We ran HSE06 on r2SCAN+rVV10 geometries on a free-standing (101) film of 5 cation layers cut from rutile (P42/mnm) TiO2 (bare) (remark: not checked against measurements; these methods wrongly put other TiO2 phases below rutile) and found that its ΔE vs. bulk rutile (P42/mnm) is 365.0 meV per cation.